DFT results

[N12] tetragonal Al1 Cd2 Li1 Se4 (I-42m, no. 121): harmonic average of the effective mass of holes over crystal directions = 0.393 m_e, Hill shear modulus = 17.56 GPa, Young's modulus E in the Hill approximation = 46.37 GPa, elastic stiffness c11 = 59.11 GPa, elastic stiffness c12 = 33.27 GPa
[r²SCAN+SOC] orthorhombic Ag2 Na4 P1 Sb1 (Amm2, no. 38): harmonic average of the effective mass of holes over crystal directions = 0.499 m_e
[DFT-r2SCAN] trigonal Al6 As5 Sb1 (P3m1, no. 156): harmonic average of the effective mass of holes over crystal directions = 0.298 m_e
[TASK] orthorhombic Ca1 H5 K1 Na2 (Immm, no. 71) (remark: doubtful): harmonic average of the effective mass of holes over crystal directions = 1.743 m_e
[PBEsol+D3(BJ)-ATM] GaAlBN3 (Imm2): harmonic average of the effective mass of holes over crystal directions = 0.627 m_e, Hill shear modulus = 146.0 GPa, Young's modulus E in the Hill approximation = 365.2 GPa, νH = 0.250, Vickers hardness (empirical model) = 22.05 GPa
[SOGGA11] cubic Au1 Ca2 P1 (Fm-3m, no. 225): harmonic average of the effective mass of holes over crystal directions = 0.095 m_e, Hill shear modulus = 29.58 GPa, Young's modulus E in the Hill approximation = 73.44 GPa, elastic stiffness c11 = 111.3 GPa, elastic stiffness c12 = 15.34 GPa
[MGGAC] trigonal As1 H1 Sr1 Zn1 (P3m1, no. 156): harmonic average of the effective mass of holes over crystal directions = 0.548 m_e
[rMGGAC] Sr2GaNbO6 (I4/m) (remark: doubtful): harmonic average of the effective mass of holes over crystal directions = 1.424 m_e
[DFT-PBEsol] LiN3 (R-3m) (remark: doubtful): harmonic average of the effective mass of holes over crystal directions = 2.012 m_e
[DFT-PBEsol] trigonal Ba3 S2 Se1 (P-3m1, no. 164): harmonic average of the effective mass of holes over crystal directions = 0.541 m_e, Hill shear modulus = 24.82 GPa, Young's modulus E in the Hill approximation = 62.75 GPa, elastic stiffness c11 = 75.44 GPa, elastic stiffness c12 = 24.71 GPa
[DFT-PBEsol] monoclinic K1 Na2 Rb1 Te4 Zr1 (P2, no. 3): harmonic average of the effective mass of holes over crystal directions = 0.861 m_e
[DFT-PBEsol] rhombohedral Al1 Lu1 O6 Sc2 (R3, no. 146): harmonic average of the effective mass of holes over crystal directions = 1.947 m_e, Hill shear modulus = 85.22 GPa, Young's modulus E in the Hill approximation = 222.3 GPa, elastic stiffness c11 = 331.0 GPa, elastic stiffness c12 = 159.9 GPa, elastic stiffness c13 = 119.5 GPa